orthorhombic FeS2, uniaxially strained by +2.4% along [010], zero transverse strain by optB88-vdW => mean electron mass 1.45 m_e